Relaxed structures from a DFT study of interstitial Mn in Al7BN8 (Cm)

They can include metastable forms and reference structures, such as a clean host or a free molecule. Learned potentials proposed many of the starting structures, and made any amorphous part.

A periodic cell (Al42B6MnN48, charge -3, atomic moments summing to 3.4 μB), relaxed in r2SCAN with forces of up to 0.23 eV/Å left:
97
Lattice="9.7657 0 0.0055 4.8829 -9.1373 0.0027 -0.0177 0 -10.5579" pbc="T T T"
N 8.047 -3.065 -10.551
Al 5.031 -0.018 -10.55
Al 4.918 -6.101 -10.493
Al 9.978 -6.093 -10.474
N 3.153 -0.029 -10.542
N 12.806 -6.074 -10.417
N 8.17 -6.113 -10.236
N 5.536 -4.579 -9.658
N 5.548 -1.558 -9.665
Al 7.423 -1.564 -9.673
N 10.433 -1.502 -9.657
Al 7.436 -7.656 -9.612
N 10.465 -7.671 -9.613
N 5.528 -7.634 -9.65
Al 12.306 -7.628 -9.613
Al 7.435 -4.567 -9.625
Al 2.576 -4.493 -9.581
N 10.48 -4.526 -9.614
Al 2.568 -1.57 -9.639
Al 9.855 -7.663 -7.867
Al 4.993 -7.608 -7.86
Al 9.886 -4.559 -7.869
Al 4.949 -4.549 -7.88
Al 4.944 -1.561 -7.905
Al 9.892 -1.536 -7.885
N 7.944 -7.754 -7.761
N 12.852 -7.549 -7.778
N 7.965 -4.411 -7.773
N 7.976 -1.654 -7.841
N 3.049 -1.289 -7.781
N 3.057 -4.829 -7.723
Al 2.58 -3.043 -7.11
N 5.723 -9.134 -7.036
B 7.387 -9.117 -6.993
N 5.585 -6.079 -7.021
Al 7.427 -6.08 -6.989
N 10.607 -6.129 -7.041
B 12.268 -6.144 -6.997
B 7.401 -3.059 -7.006
N 5.764 -3.045 -7.041
N 10.482 -3.04 -7.018
Al 7.41 -0.053 -7.002
N 5.568 -0.049 -7.016
N 7.89 -3.039 -5.462
N 12.825 -6.137 -5.407
N 2.992 -0.001 -5.436
Al 4.941 -6.1 -5.295
Al 9.921 -6.109 -5.287
Al 9.789 -3.075 -5.304
N 3.192 -3.021 -5.346
Al 5.058 -3.021 -5.313
Al 0.169 -0.035 -5.3
Al 4.889 -0.001 -5.298
N 8.064 -0.049 -5.285
N 8.038 -6.098 -5.245
N 10.478 -7.647 -4.452
N 10.498 -4.571 -4.48
Al 2.56 -4.535 -4.494
Al 12.309 -7.682 -4.431
N 5.51 -7.628 -4.382
N 5.506 -4.563 -4.402
Al 2.531 -1.558 -4.41
N 10.407 -1.575 -4.375
N 5.533 -1.493 -4.371
Al 7.42 -1.522 -4.366
Al 7.418 -7.607 -4.327
Al 7.416 -4.586 -4.34
N 8.314 -4.194 -2.814
N 8.275 -7.937 -2.749
Al 4.825 -7.756 -2.662
Al 10.09 -4.502 -2.662
Al 4.832 -4.435 -2.672
N 12.707 -7.848 -2.579
Al 10.071 -7.682 -2.636
N 2.947 -4.36 -2.639
N 3.072 -1.69 -2.572
Al 9.848 -1.557 -2.594
Al 4.971 -1.512 -2.593
N 7.946 -1.36 -2.514
B 6.143 -6.032 -1.907
N 4.726 -6.107 -1.814
B 2.494 -3.006 -1.793
B 7.367 -0.054 -1.759
N 0.698 -0.016 -1.76
Mn 7.878 -6.108 -1.742
N 10.517 -6.09 -1.733
Al 12.46 -6.082 -1.708
N 5.57 -3.037 -1.745
Al 7.434 -3.047 -1.742
N 10.673 -2.992 -1.727
Al 2.562 -0.051 -1.745
N 5.785 -0.06 -1.71
N 3.052 -3.048 -0.257
N 7.956 -0.01 -0.119
Al 4.919 -3.064 -0.001
Al 9.951 -3.048 0
Al 0.077 -0.007 -0.022

A periodic cell (Al42B6MnN48, charge -2, atomic moments summing to 2.6 μB), relaxed in r2SCAN with forces of up to 0.17 eV/Å left:
97
Lattice="9.7657 0 0.0055 4.8829 -9.1373 0.0027 -0.0177 0 -10.5579" pbc="T T T"
Al 4.875 -6.1 -10.468
N 12.783 -6.077 -10.464
N 3.148 -0.027 -10.548
Al 5.024 -0.022 -10.546
Al 9.948 -6.093 -10.442
N 8.136 -6.106 -10.248
N 5.519 -7.628 -9.655
N 5.53 -4.586 -9.664
N 5.545 -1.562 -9.667
Al 7.42 -1.563 -9.668
N 10.432 -1.498 -9.659
Al 7.427 -7.659 -9.613
N 10.457 -7.669 -9.615
Al 12.297 -7.63 -9.617
Al 7.429 -4.556 -9.615
Al 2.567 -4.494 -9.588
N 10.471 -4.527 -9.616
Al 2.567 -1.565 -9.639
Al 9.855 -7.667 -7.863
Al 4.993 -7.606 -7.86
Al 4.951 -4.551 -7.88
Al 9.887 -4.553 -7.865
Al 4.947 -1.561 -7.903
Al 9.893 -1.53 -7.886
N 7.943 -7.753 -7.765
N 12.851 -7.544 -7.789
N 7.966 -4.408 -7.771
N 7.975 -1.656 -7.837
N 3.049 -1.292 -7.781
N 3.057 -4.83 -7.739
Al 2.586 -3.045 -7.11
N 5.727 -9.129 -7.034
B 7.391 -9.12 -7.004
N 5.584 -6.079 -7.017
Al 7.426 -6.08 -6.993
N 10.605 -6.128 -7.044
B 12.269 -6.141 -7.009
B 7.399 -3.053 -7.016
N 5.763 -3.048 -7.034
N 10.49 -3.034 -7.022
N 5.575 -0.05 -7.017
Al 7.417 -0.048 -7.003
N 7.901 -3.026 -5.459
N 12.821 -6.133 -5.416
N 3.001 -0.01 -5.443
Al 4.942 -6.097 -5.293
Al 9.92 -6.108 -5.293
Al 9.8 -3.054 -5.319
N 3.195 -3.038 -5.337
Al 5.064 -3.034 -5.301
Al 0.176 -0.023 -5.296
Al 4.897 -0.012 -5.306
N 8.069 -0.032 -5.279
N 8.04 -6.096 -5.248
N 10.472 -7.649 -4.452
N 10.477 -4.559 -4.473
Al 2.546 -4.548 -4.495
Al 12.305 -7.667 -4.435
N 5.52 -7.614 -4.364
Al 7.427 -7.625 -4.364
N 5.524 -4.577 -4.369
Al 7.43 -4.562 -4.383
Al 2.539 -1.564 -4.415
N 10.416 -1.566 -4.375
N 5.537 -1.499 -4.366
Al 7.422 -1.508 -4.373
N 8.238 -7.924 -2.755
N 8.242 -4.264 -2.779
Al 4.812 -7.736 -2.654
Al 10.047 -7.714 -2.652
Al 4.804 -4.451 -2.662
Al 10.054 -4.481 -2.673
N 12.703 -7.8 -2.56
N 2.932 -4.41 -2.623
N 3.071 -1.705 -2.573
Al 4.976 -1.537 -2.59
Al 9.861 -1.529 -2.597
N 7.955 -1.352 -2.523
N 5.58 -9.131 -1.757
N 4.946 -6.092 -1.787
B 6.345 -6.087 -1.833
Mn 8.045 -6.091 -1.789
B 2.486 -3.013 -1.78
N 10.41 -6.095 -1.735
Al 12.343 -6.085 -1.712
N 5.575 -3.069 -1.744
Al 7.435 -3.022 -1.738
N 10.656 -2.991 -1.735
Al 2.559 -0.06 -1.745
N 5.78 -0.067 -1.713
B 7.366 -0.048 -1.736
N 3.043 -3.053 -0.261
N 7.949 -0.008 -0.129
Al 4.915 -3.067 0.003
N 8.061 -3.061 0.005
Al 9.944 -3.043 0.004
Al 0.074 -0.005 -0.02

A periodic cell (Al42B6MnN48, charge +4, atomic moments summing to 2.8 μB), relaxed in r2SCAN with forces of up to 0.17 eV/Å left:
97
Lattice="9.7657 0 0.0055 4.8829 -9.1373 0.0027 -0.0177 0 -10.5579" pbc="T T T"
N 7.959 -9.123 -10.547
Al 9.822 -9.122 -10.451
Al 9.782 -6.065 -10.525
N 12.872 -6.085 -10.52
Al 4.963 -6.037 -10.483
Al 9.881 -3.058 -10.495
Al 4.903 -3.023 -10.528
N 8.011 -2.978 -10.514
N 5.479 -7.61 -9.69
Al 7.357 -7.609 -9.657
N 10.356 -1.465 -9.699
N 10.343 -7.569 -9.605
Al 12.214 -7.525 -9.567
Al 2.497 -4.58 -9.621
N 10.387 -4.58 -9.605
N 5.494 -4.516 -9.591
Al 7.366 -4.445 -9.563
Al 2.48 -1.5 -9.65
N 5.486 -1.521 -9.614
Al 7.345 -1.51 -9.607
Al 4.954 -7.576 -7.899
Al 9.832 -1.539 -7.91
N 7.92 -7.73 -7.825
Al 9.832 -7.61 -7.827
N 12.809 -7.478 -7.755
N 3.032 -4.707 -7.783
Al 4.944 -4.577 -7.818
Al 9.845 -4.546 -7.836
N 7.926 -4.419 -7.77
N 7.929 -1.618 -7.77
Al 4.969 -1.518 -7.84
N 3.049 -1.403 -7.838
N 5.731 -9.129 -7.143
B 2.492 -0.029 -7.109
N 10.46 -9.132 -6.973
Al 12.294 -9.121 -6.965
N 5.532 -6.109 -6.958
Al 7.372 -6.076 -6.994
N 10.587 -6.075 -6.995
B 12.209 -6.059 -6.99
B 7.334 -3.075 -6.985
Al 2.505 -3.045 -6.995
N 5.712 -3.046 -6.992
N 10.432 -3.015 -6.996
N 2.971 -0.061 -5.527
N 12.723 -6.083 -5.369
N 7.866 -3.079 -5.422
Al 0.311 -0.011 -5.436
N 7.997 -6.091 -5.252
Al 9.867 -6.051 -5.268
N 3.144 -3.07 -5.266
Al 5.01 -3.079 -5.255
Al 9.756 -3.042 -5.297
Al 4.869 -0.027 -5.308
Al 4.847 -6.093 -5.25
N 12.98 -9.111 -5.104
Al 7.502 -7.683 -4.546
N 10.277 -7.638 -4.373
Al 12.098 -7.562 -4.431
Al 2.487 -4.53 -4.356
Al 2.568 -1.571 -4.414
Al 7.339 -1.599 -4.446
N 10.43 -1.491 -4.372
N 5.46 -7.654 -4.28
N 5.508 -4.617 -4.324
Al 7.377 -4.612 -4.347
N 10.358 -4.517 -4.327
N 5.487 -1.5 -4.341
Mn 13.864 -9.006 -3.239
N 7.859 -7.866 -2.73
N 8.203 -1.556 -2.734
Al 9.73 -7.637 -2.596
Al 9.855 -4.639 -2.551
Al 4.96 -4.494 -2.571
Al 10.148 -1.791 -2.574
Al 4.954 -1.537 -2.565
N 12.617 -7.837 -2.497
Al 6.036 -7.443 -2.511
N 3.072 -4.491 -2.51
N 3.013 -1.787 -2.526
N 7.947 -4.637 -2.436
N 0.603 -0.005 -1.816
N 10.518 -9.115 -1.668
N 10.409 -6.168 -1.72
Al 12.265 -6.072 -1.674
B 2.525 -3.167 -1.668
N 5.599 -2.993 -1.706
Al 7.437 -2.939 -1.684
Al 2.574 -0.208 -1.703
N 5.833 -5.891 -1.617
N 10.678 -3.206 -1.649
B 11.969 -8.825 -1.449
B 7.3 -5.558 -1.406
N 12.682 -9.062 -0.119
N 7.898 -5.974 -0.086
N 3.031 -3.055 -0.116
Al 14.601 -9.097 -0.016

A periodic cell (Al105B15MnN120, charge +3, atomic moments summing to 3.7 μB), relaxed in r2SCAN with forces of up to 0.13 eV/Å left:
241
Lattice="9.7746 -9.1373 5.2844 -9.7746 -9.1373 -5.2844 4.8652 -9.1373 -10.5552" pbc="T T T"
Al 0.054 -16.754 -13.151
Al -4.818 -16.726 -13.17
Al 0.045 -22.844 -13.123
N -1.858 -19.685 -13.131
N -1.86 -16.873 -13.105
Al 0.036 -13.68 -13.133
B -2.402 -18.305 -12.376
N 0.826 -21.311 -12.302
N 0.648 -18.273 -12.306
Al -2.401 -15.217 -12.283
N 0.78 -15.214 -12.295
N -4.243 -15.245 -12.244
N -1.881 -18.341 -10.809
N 2.974 -21.31 -10.673
N 2.917 -15.215 -10.669
N -1.931 -12.18 -10.673
Al 0.146 -21.353 -10.554
Al 0.027 -18.297 -10.598
Al -0.032 -12.159 -10.56
N 3.128 -24.37 -10.532
N 3.06 -18.264 -10.516
Al 4.906 -18.258 -10.455
Al -4.912 -15.242 -10.53
N -1.772 -15.221 -10.537
Al 0.118 -15.211 -10.541
Al 4.813 -15.198 -10.542
N 3.098 -12.169 -10.535
Al -2.256 -16.827 -9.834
N 5.484 -25.902 -9.652
N 0.555 -16.781 -9.658
N 5.472 -10.623 -9.667
Al 2.502 -22.881 -9.642
N 5.483 -22.809 -9.635
N 0.577 -19.791 -9.645
Al 2.468 -19.775 -9.634
N 5.458 -19.808 -9.625
N -4.265 -16.788 -9.576
Al 2.438 -16.77 -9.636
N 5.44 -16.696 -9.617
N -4.278 -13.75 -9.616
Al -2.401 -13.726 -9.634
N 0.559 -13.663 -9.628
Al 2.45 -13.654 -9.65
N 5.464 -13.712 -9.64
N 0.602 -10.672 -9.634
Al 2.48 -10.67 -9.649
N -1.895 -17.015 -8.011
Al 0.093 -19.859 -7.863
Al 9.809 -19.792 -7.873
Al 0.014 -16.799 -7.884
Al 9.83 -16.733 -7.865
Al 4.928 -13.703 -7.868
Al -4.854 -13.617 -7.866
Al 4.95 -10.687 -7.901
Al -4.839 -10.642 -7.866
Al 0.088 -10.631 -7.856
N 3.036 -22.985 -7.789
Al 4.952 -22.863 -7.849
N 7.895 -22.705 -7.804
N 7.894 -19.908 -7.816
Al 4.933 -19.79 -7.84
N 3.014 -19.681 -7.796
N 2.995 -16.887 -7.801
Al 4.912 -16.755 -7.834
Al -3.722 -16.593 -7.8
N 7.911 -16.618 -7.791
N 7.91 -13.837 -7.809
Al 0.086 -13.694 -7.84
N 3.001 -13.589 -7.815
N -6.752 -10.773 -7.81
N 3.039 -10.767 -7.782
N -1.831 -10.491 -7.808
N 3.044 -7.497 -7.772
N -1.848 -13.741 -7.714
N 5.725 -9.141 -7.099
N 0.662 -21.352 -6.986
Al 2.5 -21.334 -6.975
N 5.689 -21.325 -7.007
B 7.312 -21.319 -7.001
N 10.394 -21.297 -6.997
N 0.788 -18.3 -7.027
B 2.432 -18.286 -6.997
N 5.518 -18.27 -6.992
Al 7.361 -18.269 -6.98
N 10.57 -18.264 -7.028
N 0.594 -15.262 -7.024
Al 2.457 -15.244 -6.997
N 5.691 -15.224 -7.014
B 7.327 -15.225 -6.988
N 10.422 -15.224 -7
N 0.821 -12.17 -7.004
B 2.453 -12.202 -7.014
N 5.54 -12.188 -7.027
Al 7.38 -12.195 -7.01
B -7.338 -12.144 -7.005
N -4.235 -12.138 -6.99
N -4.064 -9.133 -7.024
B -2.435 -9.114 -7.01
N 0.692 -9.134 -6.954
Al 2.528 -9.128 -6.951
N -3.954 -15.028 -6.909
Al -2.401 -12.048 -6.949
B -2.486 -14.675 -6.699
N 3.003 -12.221 -5.469
N 2.955 -18.275 -5.406
N 12.73 -18.262 -5.409
N 7.863 -15.242 -5.403
N -1.895 -15.104 -5.372
N -6.802 -12.167 -5.419
Al 5.183 -9.182 -5.369
N -1.918 -9.123 -5.398
N 2.971 -6.084 -5.374
Al 0.126 -18.272 -5.264
Al 4.861 -18.275 -5.275
N 8.012 -18.274 -5.263
Al 9.888 -18.268 -5.261
Al 0.016 -15.194 -5.28
N 3.115 -15.238 -5.278
Al 5 -15.24 -5.263
Al 9.766 -15.24 -5.276
Al -4.906 -12.151 -5.276
Al 4.903 -12.215 -5.317
N 8.053 -12.245 -5.299
N -6.641 -9.126 -5.28
Al -4.765 -9.124 -5.271
Al -0.038 -9.135 -5.272
Al 0.071 -6.059 -5.273
N 3.134 -21.319 -5.249
Al 5.01 -21.322 -5.249
Al 0.119 -12.162 -5.248
N -1.753 -12.132 -5.231
N 3.215 -9.106 -5.099
Al 2.495 -10.749 -4.451
N 0.597 -19.816 -4.364
Al 2.481 -19.824 -4.369
N 5.487 -19.771 -4.354
Al 7.368 -19.752 -4.366
Al -2.401 -16.759 -4.386
N 5.489 -16.781 -4.359
Al 7.373 -16.79 -4.366
N 0.579 -16.71 -4.377
Al 2.476 -16.721 -4.375
Al 12.26 -16.72 -4.359
Al 2.507 -13.751 -4.378
N 0.629 -13.703 -4.362
N 5.5 -13.688 -4.356
Al 7.392 -13.704 -4.369
N 10.399 -13.747 -4.355
N -4.272 -10.666 -4.367
N 5.633 -10.714 -4.444
Al 7.502 -10.742 -4.436
Al -7.287 -10.616 -4.405
Al -7.275 -7.633 -4.396
N -4.283 -7.583 -4.366
Al -2.411 -7.57 -4.368
N 0.518 -7.617 -4.36
Al 2.337 -7.547 -4.391
Al 2.473 -4.514 -4.362
N 10.382 -16.732 -4.345
N -4.273 -13.642 -4.34
Al -2.396 -13.577 -4.276
Al -2.403 -10.648 -4.344
N 0.646 -10.612 -4.337
N 0.601 -4.545 -4.347
Mn 4.038 -8.985 -3.15
N 3.363 -10.82 -2.78
Al 5.265 -10.952 -2.657
N -1.858 -16.856 -2.552
Al 4.941 -16.76 -2.587
Al 9.853 -16.772 -2.567
Al 0.061 -16.744 -2.589
Al 4.947 -13.802 -2.586
Al 0.105 -13.667 -2.575
Al 9.867 -13.724 -2.581
Al -4.807 -10.65 -2.598
Al 0.08 -10.642 -2.56
Al 0.004 -7.527 -2.574
Al 0.034 -4.542 -2.577
N 7.935 -16.891 -2.517
N 3.025 -16.631 -2.537
N 3.042 -13.87 -2.533
N -1.815 -13.55 -2.485
N 7.957 -13.65 -2.517
N 7.917 -10.951 -2.541
N -1.822 -10.756 -2.511
N -1.882 -7.461 -2.516
N -1.875 -4.677 -2.516
N 3.031 -4.413 -2.524
N 2.766 -7.691 -2.447
N 5.511 -9.166 -1.814
N 0.644 -18.255 -1.732
Al 2.482 -18.263 -1.714
N 5.543 -15.275 -1.711
Al 7.378 -15.267 -1.701
Al -2.376 -15.218 -1.699
N 0.82 -15.214 -1.748
B 2.45 -15.236 -1.732
N 10.604 -15.242 -1.718
B 12.223 -15.226 -1.716
N 5.789 -12.351 -1.678
B 7.402 -12.333 -1.696
B -2.413 -12.169 -1.702
Al 2.566 -12.208 -1.74
N 0.717 -12.139 -1.722
Al 7.472 -9.379 -1.714
Al -2.389 -9.118 -1.706
N 0.742 -9.063 -1.661
B -2.463 -6.07 -1.717
N 0.615 -6.038 -1.696
Al 2.45 -5.982 -1.674
Al -2.407 -3.025 -1.705
N 0.809 -3.021 -1.745
B 2.173 -8.697 -1.449
N 2.978 -15.214 -0.137
N 7.881 -12.201 -0.105
N 2.906 -9.04 -0.137
Al -0.011 -18.258 -0.018
Al 0.137 -15.219 0.009
Al 4.876 -15.231 0
N 7.99 -15.217 0.028
Al 0.011 -12.173 -0.003
Al 5.01 -12.196 0.037
Al 9.773 -12.186 0.014
N 3.14 -12.148 0.002
Al 4.832 -9.106 -0.039
N 7.997 -9.132 0.003
N 3.116 -6.055 0.03
Al 0.11 -3.033 0.007
Al 4.971 -6.044 0.076
Al 2.499 -13.659 0.897
N 5.479 -13.732 0.935
Al 7.358 -13.738 0.93
Al 2.46 -10.677 0.905
N 5.471 -10.6 0.875
Al 7.368 -10.632 0.919
N 5.49 -7.625 0.874
Al 2.474 -4.559 0.92
Al 2.449 -7.502 0.975
Al 9.832 -10.629 2.698
N 7.911 -10.522 2.748
B 7.33 -9.127 3.549

A periodic cell (Al105B15MnN120, charge +1, atomic moments summing to 3.7 μB), relaxed in r2SCAN with forces of up to 0.11 eV/Å left:
241
Lattice="9.7746 -9.1373 5.2844 -9.7746 -9.1373 -5.2844 4.8652 -9.1373 -10.5552" pbc="T T T"
Al 0.066 -22.846 -13.134
Al 0.076 -19.781 -13.128
N -1.841 -19.663 -13.068
N -1.841 -16.887 -13.068
Al -4.827 -16.759 -13.127
Al 0.075 -16.768 -13.128
Al 0.066 -13.704 -13.133
N 0.812 -21.32 -12.286
B -2.427 -18.275 -12.27
N -4.225 -15.26 -12.257
N 0.812 -15.229 -12.287
N 0.673 -18.275 -12.246
Al -2.387 -15.25 -12.248
N 2.986 -21.385 -10.775
N 2.986 -15.164 -10.775
N -1.893 -18.275 -10.66
N -1.905 -12.198 -10.66
N 3.119 -24.383 -10.53
Al 0.112 -21.328 -10.529
Al 0.002 -18.275 -10.537
N 3.159 -18.275 -10.482
Al -4.896 -15.244 -10.545
N -1.757 -15.237 -10.518
Al 0.111 -15.222 -10.529
Al -0.01 -12.189 -10.539
N 3.119 -12.166 -10.53
Al 4.86 -9.138 -10.531
Al 2.491 -19.897 -9.772
Al 2.491 -16.653 -9.773
N 5.59 -19.84 -9.717
N 5.59 -16.71 -9.718
N 5.49 -25.917 -9.619
Al 2.497 -22.896 -9.639
N 5.48 -22.818 -9.617
N 0.626 -19.776 -9.607
N 0.627 -16.774 -9.607
N -4.27 -16.734 -9.626
Al -2.398 -16.729 -9.634
N -4.282 -13.74 -9.626
Al -2.401 -13.748 -9.628
N 0.617 -13.688 -9.623
Al 2.497 -13.654 -9.64
N 5.479 -13.732 -9.617
N 0.588 -10.681 -9.633
Al 2.473 -10.681 -9.634
N 5.49 -10.634 -9.619
N 3.273 -20.184 -8.09
N 3.273 -16.365 -8.091
Al 5.161 -19.984 -7.946
Mn 3.303 -18.274 -7.913
Al 5.162 -16.565 -7.946
Al -4.822 -10.672 -7.853
Al 0.053 -10.644 -7.854
N 3.028 -23.086 -7.779
Al 4.942 -22.908 -7.842
N 7.93 -22.737 -7.779
N 7.868 -19.923 -7.798
Al 0.051 -19.84 -7.837
Al 9.8 -19.812 -7.832
Al 0.05 -16.71 -7.838
Al 9.799 -16.737 -7.832
N -1.844 -16.632 -7.788
N 7.868 -16.626 -7.798
N -1.848 -13.836 -7.788
N 7.93 -13.812 -7.779
Al -4.819 -13.696 -7.849
Al 0.069 -13.706 -7.848
Al 4.942 -13.641 -7.842
N 3.027 -13.463 -7.78
N -6.741 -10.8 -7.757
N 3.031 -10.757 -7.793
Al 4.948 -10.654 -7.842
N -1.868 -10.533 -7.81
N 3.03 -7.517 -7.793
N 5.4 -18.274 -7.074
Al 2.518 -21.452 -6.996
N 5.759 -21.414 -6.967
B 7.35 -21.395 -6.955
N 0.675 -21.325 -6.977
N 10.403 -21.324 -6.978
Al 7.328 -18.275 -6.996
N 10.554 -18.275 -7.001
N -4.06 -15.23 -7.011
B -2.439 -15.227 -6.988
N 0.674 -15.225 -6.978
B 7.35 -15.155 -6.956
N 10.404 -15.226 -6.979
Al 2.517 -15.098 -6.997
N 5.759 -15.135 -6.968
B -7.319 -12.187 -6.969
N -4.23 -12.182 -6.993
Al -2.389 -12.18 -6.979
N 0.81 -12.169 -7.013
N 5.549 -12.153 -6.972
Al 7.388 -12.162 -6.964
B 2.46 -12.149 -7.013
N -4.078 -9.136 -7.018
B -2.444 -9.137 -7.002
N 0.645 -9.138 -6.99
Al 2.485 -9.138 -6.968
N 5.718 -9.138 -6.997
N 0.649 -18.275 -6.819
B 2.054 -18.274 -6.45
N 12.732 -18.275 -5.386
N -1.92 -15.234 -5.396
N 7.87 -15.213 -5.376
N -6.792 -12.185 -5.384
N 2.983 -12.169 -5.386
N -1.91 -9.137 -5.409
N 2.982 -6.105 -5.385
N 3.117 -21.314 -5.251
Al 4.833 -18.274 -5.274
N 7.966 -18.274 -5.273
Al -0.023 -15.218 -5.267
N 3.118 -15.234 -5.252
Al 9.765 -15.223 -5.255
Al -4.89 -12.176 -5.272
N -1.746 -12.18 -5.257
Al 0.131 -12.176 -5.257
Al 4.879 -12.168 -5.26
Al -4.754 -9.137 -5.251
Al -0.01 -9.138 -5.276
Al 0.131 -6.099 -5.256
Al 4.999 -21.336 -5.239
N 2.853 -18.274 -5.204
Al 9.861 -18.275 -5.248
Al 4.999 -15.212 -5.24
N 8.018 -12.175 -5.235
N -6.632 -9.137 -5.243
N 3.139 -9.137 -5.248
Al 5.013 -9.137 -5.247
Al -0.037 -18.275 -5.076
N 5.462 -19.765 -4.371
Al 7.359 -19.771 -4.366
N 5.463 -16.784 -4.371
Al 7.359 -16.778 -4.365
N -4.267 -13.67 -4.356
Al -2.392 -13.668 -4.374
N 0.615 -13.73 -4.36
Al 2.496 -13.717 -4.36
N -4.265 -10.682 -4.354
Al -2.384 -10.688 -4.368
Al -7.268 -10.626 -4.353
N 0.617 -10.632 -4.361
Al 2.496 -10.623 -4.361
Al 2.496 -7.651 -4.361
Al -7.268 -7.649 -4.353
N -4.265 -7.592 -4.353
Al -2.384 -7.587 -4.368
N 0.617 -7.644 -4.361
Al 2.495 -4.556 -4.36
N 0.616 -4.546 -4.36
Al 2.433 -19.904 -4.257
N 0.56 -19.843 -4.305
Al -2.44 -16.761 -4.331
N 0.56 -16.707 -4.305
N 10.363 -16.731 -4.349
Al 12.248 -16.731 -4.349
Al 2.433 -16.643 -4.258
N 5.493 -13.672 -4.341
Al 7.375 -13.664 -4.344
N 10.392 -13.724 -4.338
N 5.505 -10.677 -4.341
Al 7.378 -10.684 -4.349
Al 9.829 -16.769 -2.569
Al 4.953 -16.738 -2.569
Al 0.073 -13.702 -2.584
Al 4.957 -13.714 -2.565
Al 9.844 -13.706 -2.563
Al 0.088 -10.674 -2.588
Al 4.962 -10.647 -2.57
Al 0.087 -7.601 -2.587
Al 4.962 -7.626 -2.57
Al 0.073 -4.573 -2.584
N -1.87 -16.88 -2.502
N 7.907 -16.879 -2.526
Al 0.039 -16.752 -2.523
N 3.033 -16.611 -2.473
N 3.044 -13.837 -2.517
N -1.846 -13.602 -2.545
N 7.927 -13.576 -2.503
N -1.829 -10.783 -2.525
N 7.931 -10.78 -2.503
N 3.049 -10.537 -2.52
N 3.05 -7.737 -2.52
N -1.829 -7.492 -2.526
N -1.846 -4.672 -2.545
N 3.043 -4.437 -2.516
N 0.843 -9.137 -1.757
N 0.65 -18.275 -1.696
Al 2.492 -18.274 -1.674
B 12.234 -15.263 -1.728
Al -2.395 -15.229 -1.696
N 0.821 -15.223 -1.714
B 2.456 -15.224 -1.685
N 5.544 -15.229 -1.708
Al 7.386 -15.232 -1.695
N 10.584 -15.243 -1.728
B -2.41 -12.221 -1.739
N 0.673 -12.193 -1.738
Al 2.509 -12.189 -1.709
N 5.715 -12.181 -1.726
B 7.336 -12.185 -1.703
Al -2.35 -9.137 -1.702
B 2.48 -9.137 -1.738
N 5.558 -9.137 -1.714
Al 7.387 -9.137 -1.683
B -2.41 -6.054 -1.739
N 0.673 -6.082 -1.738
Al 2.509 -6.085 -1.709
N 0.82 -3.052 -1.713
Al -2.395 -3.045 -1.696
N 2.983 -15.227 -0.1
N 7.855 -12.178 -0.111
N 3.033 -9.138 -0.149
Al 0.131 -15.234 0.039
Al 4.885 -15.236 0.013
N 8.028 -15.231 0.028
Al 0.024 -12.199 -0.026
N 3.159 -12.212 0.011
Al 5.023 -12.203 0.026
Al 9.752 -12.195 0.018
Al 0.206 -9.138 0.005
Al 4.914 -9.137 0.001
Al 0.024 -6.076 -0.026
N 3.159 -6.063 0.011
Al 5.023 -6.072 0.026
Al 0.131 -3.041 0.039
N 7.917 -9.137 0.083
Al 2.504 -13.676 0.929
N 5.508 -13.742 0.929
Al 7.383 -13.743 0.911
Al 2.58 -10.692 0.864
N 5.464 -10.649 0.941
Al 2.58 -7.583 0.863
N 5.463 -7.625 0.941
Al 2.504 -4.599 0.929
Al 7.335 -10.65 0.953
Al 9.814 -10.66 2.762
N 7.904 -10.532 2.783
B 7.327 -9.137 3.584
